First-principles data

We ran r²SCAN on a regular near-interface Si-O bond for (100)-oriented orthorhombic Hf0.5Zr0.5O2 on amorphous SiO2 (0.1 Å into the amorphous SiO2 from interface 2, total charge 0, reaction: among the atoms of Si-O + H2, a step that breaks Si-O and H-H and forms Zr-O, Si-H and O-H) (remark: one path at one site in one model; a more direct path may be much lower; only H's modes are counted, with one too many at the saddle; not checked against measurements) and found that its zero-point energy of the transition state minus that of the reactant state, with hydrogen is 0.162 eV, its zero-point energy contribution to the forward reaction barrier for deuterium is 0.115 eV, its ΔZPE‡_rev (H) is -0.054 eV, its zero-point energy correction to the reverse barrier for deuterium is -0.038 eV, its ZPE correction to ΔE_rxn with ordinary hydrogen (protium) is 0.217 eV and its zero-point energy correction to the reaction energy, with deuterium is 0.153 eV.